CaTi2O5 in #5 was studied in r2SCAN (remark: has imaginary modes; without LO-TO splitting), where its maximum zone-center phonon frequency (no LO-TO splitting) equals 850 1/cm.
Conduction electrons in GaF2 in #15 was studied in HSE06 with spin–orbit coupling, where its Seebeck coefficient α for a doping density of 1e+18/cm³ at 900 K equals -562 uV/K, its Seebeck coefficient α for a doping density of 1e+19/cm³ at 900 K equals -365 uV/K and its Seebeck coefficient α for a doping density of 1e+20/cm³ at 900 K equals -179 uV/K.
Within r²SCAN+U, Tl2Mn2O7 in #227 (T = 600 K) is found to have a cubic anharmonic force as a percentage of the harmonic force at classical thermal displacements of 19, a percentage contribution of four-phonon processes to the scattering of heat-carrying phonons of 22 and a percentage of lattice thermal conductivity from wave-like tunnelling of 42.
SbBO3 in #9 was studied in r²SCAN+rVV10 and r²SCAN, where its 46 component of the elastic stiffness tensor in Voigt notation equals 2.6 GPa.
CrRhGeO6 in #102 was studied in r²SCAN+U, where its r.m.s. amplitude of thermal vibration of O along the c-axis at T = 298 K equals 0.058 Å and its r.m.s. amplitude of thermal vibration of O transverse to the c-axis at T = 298 K equals 0.067 Å.
johachidolite (CaAlB3O7) (T = 300 K) was studied in r2SCAN, where its single-grain lattice thermal conductivity κl (a axis, 100 nm grain) equals 7.2 W/m-K, its single-grain lattice thermal conductivity κl (b axis, 100 nm grain) equals 7.3 W/m-K and its intragrain lattice thermal conductivity along c for a grain size of 100 nm equals 6.7 W/m-K.
Lu2MnS4 in Fd-3m (at 300 K) was studied in r2SCAN, where its frequency ω at which the normalized cumulative κL of 100 nm grains reaches 50% equals 48 1/cm and its frequency ω at which the normalized cumulative κL of 100 nm grains reaches 90% equals 101 1/cm.
Conduction electrons in Al5P3Se3 in #25 was studied in HSE06 with spin–orbit coupling, where its highest power factor normalised by the relaxation time at 300 K with a Seebeck coefficient of magnitude no less than 100 microvolts per K equals 4.8 ×10¹⁰ W/(m K² s) and its highest power factor normalised by the relaxation time at 600 K with a Seebeck coefficient of magnitude no less than 100 microvolts per K equals 19 ×10¹⁰ W/(m K² s).
Within HSE06 with spin–orbit coupling, Ba3Mg2Cu2Sb4 in #164 is found to have a ni(300 K) of 2.5e+14 per cm³, a ni(600 K) of 1.9e+17 per cm³ and a ni(900 K) of 2.3e+18 per cm³.
Be2SeS in #115 (T = 300 K) was studied in r2SCAN, where its frequency ω at which the normalized cumulative κL of 100 nm grains reaches 50% equals 140 1/cm and its frequency ω at which the normalized cumulative κL of 100 nm grains reaches 90% equals 249 1/cm.
MgV2O2F8 in #12 (T = 300 K) was studied in r²SCAN+rVV10, where its phonon thermal conductivity (κph) equals 1.9 W/m-K, its lattice thermal conductivity κ_pure of isotopically pure material equals 2.0 W/m-K, its lattice contribution to the thermal conductivity with 100 nm grains equals 1.8 W/m-K, its lattice thermal diffusivity equals 0.84 mm²/s, its ρc_v equals 2.32 MJ/(m³ K) and its heat-capacity-weighted anharmonic linewidth-to-frequency ratio in percent equals 4.1.
Y3O2F5 in #62 was studied in r2SCAN, where its average phonon frequency of the Y atoms equals 202 1/cm, its average phonon frequency of the O atoms equals 442 1/cm and its average phonon frequency of the F atoms equals 276 1/cm.